Computed values

argutite (GeO2), (100) surface, thickness t = 11.2 Å
functional: PBE
mean distance to the closest neighbouring atom: 1.882 Å
separation of the film's two opposite outermost atomic planes: 10.96 Å
minimum interatomic distance: 1.845 Å

rhombohedral RhCo (11-20) (#166), thickness t = 4.0 Å
functional: PBE
mean distance to the closest neighbouring atom: 2.438 Å
separation of the film's two opposite outermost atomic planes: 2.545 Å
minimum interatomic distance: 2.235 Å

wurtzite GaP (10-10), thickness t = 6.7 Å
functional: PBE
mean distance to the closest neighbouring atom: 2.324 Å
separation of the film's two opposite outermost atomic planes: 4.956 Å
minimum interatomic distance: 2.284 Å

wurtzite CuCl (10-10), thickness t = 6.6 Å
functional: PBE
mean distance to the closest neighbouring atom: 2.261 Å
separation of the film's two opposite outermost atomic planes: 3.857 Å
minimum interatomic distance: 2.216 Å